First-principles data

| Formula | Symmetry | Theory | Result |
|---|---|---|---|
| chalcopyrite-type zinc silicon diphosphide | - | PET-OMAD-S (machine-learned potential) | shear modulus (Hill average) 52.83 GPa; Young's modulus (Hill average) 132.5 GPa; elastic constant C11 138.6 GPa; elastic constant C12 64.80 GPa; elastic constant C13 66.42 GPa; elastic constant C33 134.6 GPa |
| NbPo2H | R3m | PET-MAD-S 1.6+D3(BJ) (machine-learned potential) | shear modulus (Hill average) 18.42 GPa; Young's modulus (Hill average) 46.58 GPa; elastic constant C11 86.18 GPa; elastic constant C12 24.76 GPa; elastic constant C13 14.47 GPa; elastic constant C33 40.29 GPa |
| Bi2HgRb2Cs2 | R-3m | GGA-PBEsol | shear modulus (Hill average) 3.93 GPa; Young's modulus (Hill average) 10.47 GPa; elastic constant C11 16.56 GPa; elastic constant C12 6.25 GPa |
| BiSc2LiO6 | R3 | SevenNet-l3i5 (machine-learned potential) | shear modulus (Hill average) 52.47 GPa; Young's modulus (Hill average) 134.8 GPa; elastic constant C11 190.7 GPa; elastic constant C12 84.62 GPa; elastic constant C13 58.92 GPa; elastic constant C33 161.3 GPa |